First-principles data

NbWTe3S, sheet by PET-OMAD-S (machine-learned potential) -> mixing energy relative to isostructural NbWS4 and NbWTe4 sheets 13.00 meV per atom
NbWTeS3, freestanding sheet by PBEsol -> mixing energy relative to isostructural NbWS4 and NbWTe4 sheets 10.79 meV per atom